First-principles data

Within PBEsol, ordered In₀.₅Al₀.₅P₀.₅As₀.₅(112̄0) [R3m] (slab thickness = 4.1 Å) is found to have a surface energy σ of 0.56 J/m².

The (100) surface of Ni3Sb [Pmmn] (4.2 Å film) was studied in PET-OMat-S (machine-learned potential), where its surface energy σ equals 1.16 J/m².

Within PBE, Mo₂Re(001) [Fmmm] (slab thickness = 13.2 Å) is found to have a surface energy σ of 2.97 J/m².

FeMoSi₂(100) [P2₁] (slab thickness = 9.3 Å) was studied in vdW-DF-cx (remark: doubtful: it includes the strain energy of another functional's geometry), where its surface energy σ equals 3.12 J/m².